Calculated properties

Y4SnPTe2 in P2/m; GGA-PBEsol; average distance from the Y site to its 6 nearest neighbors: 3.000 Å